r2SCAN meta-GGA run on M-LiTa3O8, (010)-oriented surface, terminated by 2 O over 2 O and 2 Ta finished: surface energy = 1.2 J/m2
r2SCAN meta-GGA run on La-Au compound LaAu (Cmcm), (110)-oriented surface, terminated by Au over La finished: surface energy = 1.0 J/m2
r2SCAN meta-GGA run on HoNiGe2 (Cmcm), (010) surface, ending in Ge over Ho finished: surface energy = 1.5 J/m2
r2SCAN+rVV10 run on C16H12CdN10S2 (P-1), (001)-oriented surface, terminated by H over CH, H, a half-occupied layer of C, a half-occupied layer of C, N, C and C finished: surface energy = 0.2 J/m2